First-principles data

diamond-cubic germanium [Fd-3m], substitutional S dopant next to F at an interstitial site (S_Ge–Fᵢ), -1 charge state, lattice parameters fixed at experimental values by r²SCAN → Bader charge of Ge (mean over 2 atoms 4.2 Å from the defect's centre) 0.03 e, Bader charge of Ge (mean over 2 atoms 4.4 Å from the defect's centre) 0.03 e, Bader charge of Ge (one atom 4.5 Å from the defect's centre) -0.05 e, Bader charge of Ge (one atom 4.9 Å from the defect's centre) 0.02 e